BrCl4ILi6 in Cmmm by DFT-PBEsol → harmonic mean of the directional hole effective masses 0.784 m_0, G_Hill 19.35 GPa, polycrystalline Young's modulus (Hill) 47.98 GPa, highest Γ-point phonon frequency of the simulation cell 392.1 1/cm, Voigt-Reuss-Hill Poisson ratio ν_VRH 0.239, polycrystalline longitudinal elastic wave velocity vl 4.440 km s⁻¹